First-principles data

melt-quenched amorphous InGaZnO4 (quench rate 3 K/ps), Ga atom (bonded to 4 O; 2.66 Å from the defect) at interstitial H (charge -1; as a hydroxyl; nearest metals Ga at 2.2 Å, In at 2.5 Å, Zn at 2.6 Å, Ga at 2.7 Å and Ga at 2.8 Å) by r2SCAN (remark: not checked against measurements; a learned potential made the glass; it may ionize in a larger cell; metals trap two of the electrons, and in HSE06 such forms are almost never as stable as charge +1; includes a lasting rearrangement of the glass; without the cell's charged background, about 0.2 eV higher per unit of positive charge; with the core hole its sign may differ) => Ga 1s binding energy shift in the initial-state approximation, relative to the Ga mean in the pristine film -0.04 eV, Ga 1s binding energy shift without final-state effects, relative to the same atom in the absence of the defect 0.02 eV
phenol adsorbed on α-cristobalite SiO2(101) with 4.9 single silanols per nm², not dissociated, surface concentration 0.61E14 cm-2 by ωB97M-V//r²SCAN+rVV10 (remark: the same calculation in r2SCAN+rVV10 missed its lab check) => energy of adsorption, negative when adsorption is favorable -0.88 eV